First-principles data

MeCp adsorbed on Si-terminated HfSi(210) (axes b < c < a) / optB88-vdW//rev-vdW-DF2 (remark: the same calculation in rev-vdW-DF2 missed its lab check) / formation energy referenced to gas-phase CH4 and H2 4.77 eV
SiCH3 adsorbed on Si-terminated NiSi2(111) precovered with 5.2 CH3 per nm², 1.15 nm² cell / r²SCAN+rVV10//rev-vdW-DF2 (remark: the same calculation in rev-vdW-DF2 missed its lab check on clean surfaces) / E_f [CH4(g)/SiH4(g)/H2(g) reference] 0.19 eV / change in adsorption energy relative to the clean surface (positive = weaker binding) 0.06 eV
W(ads) on tetragonal WSi2(112) with Si termination and 14.5 O(ads) per nm² already present, surface cell area 1.24 nm² / RPBE//rev-vdW-DF2 (remark: the same calculation in rev-vdW-DF2 missed its lab check on clean surfaces; the surface itself rearranges; the layer rearranges into a higher form than its reference, and a lower one may exist; an adsorbed state may be short-lived; the layer has a lower arrangement that the search missed; may include a further rebuilding of the surface) / formation energy referenced to solid W 0.96 eV / change in adsorption energy relative to the clean surface (positive = weaker binding) -0.34 eV
near-interface carbon interstitial in Al2O3/4H-SiC(0001), 1.7 Å into the 4H-SiC from interface 2, the C face, (000-1), of 4H-SiC against Al2O3, bonded to 2 C at charge +2, bonded to 2 C + 1 Si at charge -2, Fermi level at the VBM of 4H-SiC, against graphite / r²SCAN (remark: one site in one model; includes a wider rearrangement of the stack; the defect moves or rebonds away from this site; not converged with the cell's size; not checked against measurements) / E^f (q = +2) 1.08 eV / E^f (q = +1) 2.31 eV / E^f (q = 0) 2.59 eV / E^f (q = -1) 3.87 eV / E^f (q = -2) 6.19 eV
F on O's site in amorphous Ga-Zn oxide (Ga:Zn = 1:2), at an O site originally bonded to Ga at 1.77 Å, Zn at 1.90 Å, Zn at 1.96 Å, Fermi level at the conduction band minimum, against ½F2 and ½O2 / HSE06 (relaxed in HSE06) (remark: a learned potential made the glass; not checked against measurements; one site in one model; the ion has left its site, so it's more like an interstitial near a neutral vacancy) / defect formation energy E^f[X^q] for q = -1 0.33 eV
RuO(cymene) adsorbed on Ru(10-15) precovered with 8.9 O per nm², 1.69 nm² cell, cymene: p-cymene / r²SCAN+rVV10//rev-vdW-DF2 (remark: the same calculation in rev-vdW-DF2 missed its lab check on clean surfaces; the layer rearranges into a higher form than its reference, and a lower one may exist; the layer has a lower arrangement that the search missed; the search may have missed a lower arrangement of the layer) / ΔE_f [Ru(s), CH4(g), H2O(g), H2(g) reference] 7.98 eV
near-interface V_Si at SiO2/relaxed Si0.75Ge0.25(001), interface 1, 7.9 Å into the Si0.75Ge0.25 layer, first shell 1 Ge + 3 Si, E_F at the VBM (Si0.75Ge0.25), μ_Si from elemental Si / r²SCAN (remark: one site in one model; not checked against measurements) / E^f (q = +2) 4.35 eV / E^f (q = +1) 3.91 eV / E^f (q = 0) 3.76 eV / E^f (q = -2) 4.51 eV
Rh(cyclo[C(CHCH3)CHCHCHCH])(cod) adsorbed on Rh(211), cod: 1,5-cyclooctadiene / optB88-vdW//rev-vdW-DF2 (remark: the same calculation in rev-vdW-DF2 missed its lab check; a bond is so stretched that an adsorbate may be little more than its pieces; an adsorbate's ring lies on the surface, and has nearly left its metal; some starts fell apart, so it may be short-lived) / formation energy, ΔE_form, using solid Rh, CH4 gas and H2 gas as references 11.27 eV
a Se vacancy near the interface of amorphous Al2O3 on monolayer WSe2, 1.6 Å into the monolayer WSe2 from interface 1, at a site bonded to 3 W, Fermi level at the VBM of monolayer WSe2, against trigonal Se / HSE06+D3(BJ) (remark: one site in one model; not checked against measurements) / E^f (q = -1) 4.95 eV
CH3C(O)CHC(CH2)O on η2-CuAl(001) with mixed Al/Cu termination (cell axes ordered b < c < a) / r²SCAN+rVV10//rev-vdW-DF2 (remark: the same calculation in rev-vdW-DF2 missed its lab check) / E_f [CH4(g)/H2O(g)/H2(g) reference] 3.28 eV
O vacancy holding one H in amorphous In-Ta oxide (In:Ta = 5:1), mean over sites, Fermi level at the conduction band minimum, against ½O2 and ½H2 / DD-PBE0 (remark: a learned potential made the glass; not checked against measurements; single trapped electrons weren't searched, and may be lower in hybrids; at some sites another trap is over 1 eV lower) / defect formation energy E^f[X^q] for q = -1 4.30 eV
CH2CHCH2 adsorbed on Ir(100) / rev-vdW-DF2 (remark: this method missed its lab check) / formation energy referenced to gas-phase CH4 and H2 1.23 eV
interstitial Ga near the a-SiO2/a-InGaZnO4 interface in structure model 2, 2.3 Å into the amorphous SiO2 from interface 2, bonded to 4 O at charge +3, bonded to 1 O at charge +1, Fermi level at the VBM of amorphous InGaZnO4, against α-Ga / r²SCAN (remark: one site in one model; not converged with the cell's size; its depth differs with its charge; not checked against measurements) / E^f (q = +3) -4.38 eV
nitrogen vacancy near the interface of (1-100)-oriented GaN with SiO2, 6.2 Å into the GaN from interface 1, at a site bonded to 4 Ga, Fermi level at the VBM of GaN, against N2 molecules / HISS (remark: one site in one model; not checked against measurements) / E^f (q = +3) -0.51 eV / E^f (q = +2) 0.32 eV / E^f (q = +1) 1.10 eV / E^f (q = 0) 4.53 eV / E^f (q = -1) 8.10 eV
CHCHCCH/NiAl(100) (Al-terminated) / optB88-vdW//rev-vdW-DF2 (remark: the same calculation in rev-vdW-DF2 missed its lab check) / formation energy referenced to gas-phase CH4 and H2 3.49 eV
Hf(NH)Cl2 on the Hf/N-terminated (100) surface of HfN / rev-vdW-DF2 (remark: this method missed its lab check) / ΔE_f [Hf(s), HCl(g), NH3(g), H2(g) reference] -5.78 eV
Ni(CH3NC(CH3)NCH2) adsorbed on Ni/Si-terminated NiSi(010) (axes b < a < c) / rev-vdW-DF2 (remark: this method missed its lab check) / ΔE_f [Ni(s), CH4(g), NH3(g), H2(g) reference] 1.92 eV
Sn_In defect near the interface between amorphous Al2O3 and the amorphous In3GaZn2O8 beneath it, 0.0 Å into the amorphous Al2O3 from interface 1, at a site bonded to 5 O, Fermi level at the VBM of amorphous In3GaZn2O8, against grey Sn and tetragonal In / r²SCAN (remark: one site in one model; not checked against measurements) / E^f (q = +1) -1.20 eV
HCOO adsorbed on Mo(110) precovered with 1.7 C6H6 per nm², 1.75 nm² cell / optB88-vdW//rev-vdW-DF2 (remark: the same calculation in rev-vdW-DF2 missed its lab check on clean surfaces) / E_f [H2O(g)/CH4(g)/H2(g) reference] -0.29 eV
near-interface Si vacancy in SiO2/Si(111), on the Si side, 4.9 Å from interface 1, site with 4 Si nearest neighbors, Fermi level at the Si valence band maximum, Si reservoir / HISS (remark: one site in one model; not checked against measurements) / E^f (q = +2) 4.24 eV
CH3CH(CH2)O on the Si/Ti-terminated (0001) surface of Ti5Si3 / rev-vdW-DF2 (remark: this method missed its lab check; the program warned about an electronic state; some starts fell apart, so it may be short-lived) / E_f [CH4(g)/H2O(g)/H2(g) reference] -0.01 eV
cyclo-[CH(SiH)CHCHCHCH] on Si-terminated Mo5Si3(110) / rev-vdW-DF2 (remark: this method missed its lab check) / E_f [SiH4(g)/CH4(g)/H2(g) reference] 4.38 eV
H adsorbed on the Al/Co-terminated CoAl(110) surface with 17.6 preadsorbed Co atoms per nm², surface cell area 0.91 nm² / optB88-vdW//rev-vdW-DF2 (remark: the same calculation in rev-vdW-DF2 missed its lab check on clean surfaces) / ΔE_f (vs. H2(g)) -0.59 eV / change in adsorption energy relative to the clean surface (positive = weaker binding) 0.08 eV
SiH2CH3 on IrSi(011) (axes b < a < c), Si termination, precovered with 19.1 Ir per nm², surface cell area 1.57 nm² / rev-vdW-DF2 (remark: this method missed its lab check on clean surfaces; an adsorbed state may be short-lived) / E_f [CH4(g)/SiH4(g)/H2(g) reference] -1.28 eV / change in adsorption energy relative to the clean surface (positive = weaker binding) 0.05 eV
N_O defect near the interface between amorphous Al2O3 and the amorphous InGaZn4O7 beneath it, 2.2 Å into the amorphous InGaZn4O7 from interface 1, at a site bonded to 4 Zn, Fermi level at the VBM of amorphous InGaZn4O7, against N2 molecules and O2 molecules / HSE06 (remark: one site in one model; includes a wider rearrangement of the stack; not checked against measurements) / E^f (q = +5) -2.19 eV / E^f (q = +4) -1.03 eV
F occupying the oxygen site in amorphous 1:1:2 In-Ga-Zn oxide, O site with bonds to Ga (1.79, 1.85 Å) and Zn (1.94 Å) before defect formation, ε_F at the CBM, μ = ½E(F2) and ½E(O2) / HSE06 (relaxed in HSE06) (remark: a learned potential made the glass; not checked against measurements; one site in one model; it settled at another place or with other bonds) / defect formation energy E^f[X^q] for q = +1 -0.49 eV
Cl on O's site in amorphous In-Ga-Zn oxide (In:Ga:Zn = 5:1:6), at an O site originally bonded to Ga at 1.82 Å, In at 2.13 Å, In at 2.19 Å, Fermi level at the conduction band minimum, against ½Cl2 and ½O2 / DD-PBE0 (remark: a learned potential made the glass; not checked against measurements; one site in one model; the ion has left its site, so it's more like an interstitial near a neutral vacancy; includes a lasting rearrangement of the glass) / defect formation energy E^f[X^q] for q = -1 3.53 eV
an O vacancy near the interface of HfSiO4 on Si(001), 7.4 Å into the amorphous HfSiO4 from interface 2, the lower (001) face of Si against HfSiO4, at a site bonded to 1 Hf + 1 Si, Fermi level at the VBM of Si, against O2 molecules / HISS (remark: one site in one model; not checked against measurements) / E^f (q = +1) 6.22 eV / E^f (q = 0) 6.47 eV
interstitial H in amorphous In-Sb oxide (In:Sb = 5:1), mean over sites, Fermi level at the conduction band minimum, against ½H2 / DD-PBE0 (remark: a learned potential made the glass; not checked against measurements; some of its traps are shallow in r2SCAN, and may ionise in a larger cell) / defect formation energy E^f[X^q] for q = -1 0.21 eV
CHCCHCHC/Ni2Al3(10-11) (Al-terminated) / RPBE//rev-vdW-DF2 (remark: the same calculation in rev-vdW-DF2 missed its lab check) / formation energy referenced to gas-phase CH4 and H2 6.70 eV
AlH3F adsorbed on Al-terminated D023-ZrAl3(110) / RPBE//rev-vdW-DF2 (remark: the same calculation in rev-vdW-DF2 missed its lab check) / formation energy, ΔE_form, using solid Al, HF gas and H2 gas as references -1.86 eV
Ir(cyclo[CCHCHCHCH]) adsorbed on Al/Ir-terminated IrAl(110) precovered with 4.9 AlCl per nm², surface cell area 1.02 nm² / r²SCAN+rVV10//rev-vdW-DF2 (remark: the same calculation in rev-vdW-DF2 missed its lab check on clean surfaces; the layer rearranges into a higher form than its reference, and a lower one may exist; an adsorbed state may be short-lived) / formation energy, ΔE_form, using solid Ir, CH4 gas and H2 gas as references 5.68 eV / change in adsorption energy relative to the clean surface (positive = weaker binding) -1.14 eV